First-principles data

rock salt germanium carbide in Fm-3m, no. 225 was studied in GGA-PBE, where its computed band gap equals 0.0 eV.
Within LDA, a (11-20) slab of ScTaC2 in R-3m, no. 166 (film 4.8 angstroms in thickness) is found to have a computed band gap of 0.0 eV.
Within GGA-PBEsol, a (11-20) slab of CdMgTe2 in P3m1, no. 156 (film 7.0 angstroms in thickness) is found to have a computed band gap of 2.1 eV.
Within HSE, the (11-20) surface of BeZn2SSe2 in P3m1 (9.5 Å film) is found to have a computed band gap of 3.3 eV.
A sheet of Fe2AsCl in P4mm (1 layer) was studied in PBE+D3(BJ), where its computed band gap equals 0.0 eV.
Zn3O2S in Imm2, no. 44 was studied in HSE06@PBE, where its computed band gap equals 1.6 eV.
Within LDA, a (100) slab of Ba2Ca5 in C2/m, no. 12 (film 13.1 angstroms in thickness) is found to have a computed band gap of 0.0 eV.
Within GGA-PBEsol, a (100) slab of ThSbTe in P4/nmm, no. 129 (film 4.4 angstroms in thickness) is found to have a computed band gap of 0.0 eV.
Within r²SCAN, a (111)-oriented film of Mg3Sc (approx. thickness 8 Å, Pt instead of the outermost Mg) is found to have a computed band gap of 0.0 eV.
A sheet of InGaS2 in P-3m1 (2 layers) was studied in PBE+D3(BJ), where its computed band gap equals 1.5 eV.
A (001) slab of rock salt zirconium(IV) carbide (film 14.0 angstroms in thickness) was studied in r2SCAN+rVV10, where its computed band gap equals 0.0 eV.
A (10-10) slab of Cu2InGaO4 in P-3m1, no. 164 (film 10.9 angstroms in thickness) was studied in GGA-PBEsol, where its computed band gap equals 0.4 eV.
Within HSE06@PBE, a (100) slab of GaAlN2 in Pmn21, no. 31 (film 7.9 angstroms in thickness) is found to have a computed band gap of 3.5 eV.
A (11-20) slab of CdZnS2 in R3m, no. 160 (film 9.8 angstroms in thickness) was studied in HSE, where its computed band gap equals 3.1 eV.
Within GGA-PBE, a (10-10) slab of R8 germanium (slab thickness 3.6 Å, H-passivated) is found to have a computed band gap of 2.1 eV.
In the lab, InN (P63mc) shows a band gap of 0.7 eV (approximate). w-indium mononitride was studied in HSE06+D3(BJ), where its computed band gap equals 0.6 eV.
A (110) slab of calcium dicarbide-I (film 16.2 angstroms in thickness) was studied in HSE06@PBE, where its computed band gap equals 2.7 eV.
Within GGA-PBE, a (0001)-oriented film of elemental lead (Pb) (approx. thickness 15 Å, Ge instead of the outermost Pb) is found to have a computed band gap of 0.0 eV.
Measurements on bulk RhGe (B31 (MnP type), Pnma) find a band gap of 0 eV (a metal, no gap). A (001) slab of rhodium monogermanide (RhGe) in Pnma, no. 62 (film 16.1 angstroms in thickness) was studied in r2SCAN+SOC, where its computed band gap equals 0.0 eV.
BiAsO4 in I41/a was studied in GGA-PBEsol, where its computed band gap equals 2.7 eV.
InAlPSb in R3m was studied in HSE06@PBE, where its computed band gap equals 0.7 eV.
A (001) slab of dinickel germanide (Ni2Ge) in Pnma, no. 62 (film 10.9 angstroms in thickness) was studied in LDA, where its computed band gap equals 0.0 eV.
Within GGA-PBE, a (11-20) slab of YAuZn4 in P6/mmm, no. 191 (film 6.6 angstroms in thickness) is found to have a computed band gap of 0.0 eV.
CuO in P42/mmc was studied in BLYP+U, where its computed band gap equals 0.0 eV.
Experiment gives SiC (F-43m) a band gap of 2.42 eV (3C, indirect, cryogenic temperature). 3C-SiC in F-43m was studied in B3LYP, where its computed band gap equals 3.0 eV.
Sc3GaIn2N6 in Pm, no. 6 was studied in LDA, where its computed band gap equals 1.4 eV.
In experiments on bulk SiO2 (α-quartz, P3121), the band gap is 8.9 eV. Within PBEsol+D3(BJ), a (0001) slab of quartz (silicon(IV) oxide) in P3221, no. 154 (film 7.3 angstroms in thickness) is found to have a computed band gap of 3.7 eV.
Within GGA-PBE, the (110) surface of Na4H3F in P4/mmm (4.7 Å film) is found to have a computed band gap of 3.5 eV.
Within HSE06@PBE, Li2AlGaO4 in Pc is found to have a computed band gap of 6.0 eV.
When As2SSe2 (amorphous) is measured, the optical gap is 1.62 eV (298 K, photon energy where absorption coefficient is about 8 cm-1, optical transmission). As2SSe2 in Cm, no. 8 was studied in r2SCAN+D3(BJ), where its computed band gap equals 0.8 eV.
Within GGA-PBE, a (001) slab of Ta2Mo in Fmmm, no. 69 (film 20.4 angstroms in thickness) is found to have a computed band gap of 0.0 eV.
Within PW91, a (110) slab of indium monobismuthide (InBi) in F-43m, no. 216 (film 4.8 angstroms in thickness) is found to have a computed band gap of 0.8 eV.